Simulation summary

ZnNi4O8(0001) surface [R-3m, rhombohedral], terminated by Zn over 4 O | DFT-r2SCAN | work function 3.08 eV
Al2CTe [I-42d, tetragonal], (Al_Te + Te_Al) defect complex, charge: 0 | DFT-r2SCAN | swap energy ΔE_swap for two nearby atoms 5.72 eV